Computed values

Task: estimate the r²SCAN result for monoclinic AsAu2Ba2BiPt2Sb2 (space group Pm).
Answer: mean distance from Bi to its 5 nearest neighbours 2.889 Å and mean distance from As to its 5 nearest neighbours 2.754 Å